Simulation summary

Crystal, System, Theory, Remark, Relative energy ΔE referenced to 0.5 perovskite SrZrO3 and 0.5 perovskite BaZrO3 [meV per formula unit]
SrZrO3–BaZrO3 perovskite superlattice with (001) orientation, "1:1 cation layers per repeat, no external stress", HSE06 on r²SCAN+rVV10 geometries, not checked against measurements, 51.8